## amorphous InGaZnO4, O atom (neighbours In at 2.06 Å (which has 4 O), Zn at 2.16 Å (5 O), In at 2.21 Å (6 O), In at 2.24 Å (6 O)), defect-free, quenched sample 8, 1 eV broadening, energy scale calibrated to ZnO's measured peak
r2SCAN with half a core hole results
remark: such values missed their lab check; a learned potential made the glass
O K-edge absorption onset at a cross section of 0.25 Mb: 531.23 eV
O K-edge absorption centroid position in the 528–548 eV window: 538.41 eV
E_peak (O K-edge XAS, peak 1 of 2): 533.1 eV
energy position of oxygen K-edge XANES peak 2 of 2: 537.7 eV